Simulation summary

Crystal	Space group	System	Method	Net moment [μB per atom]
Rb2MgMnF6	Fm-3m	spins alternating (001) planes	DFT-PBEsol	0.00
NiMn2NbO6	P1	-	DFT (r2SCAN)	0.10
NaFeSb2O6	R3	lattice fixed to that of NaFeBi2O6	v2-sregTM	0.50
K2OsBr6	Fm-3m	+2% uniaxial strain along [111], other dimensions held	DFT (r2SCAN)	0.22
CoCu3	Cmcm	spin spiral with a rotation angle of 90°	DFT (LDA)	0.00
CrOF2	C2/c	-	DFT-PBEsol	0.50
CaRhFeGe2	I-4m2	-	TASK	0.53
Mn3FeSn2F12	C2	-	PBE0	1.06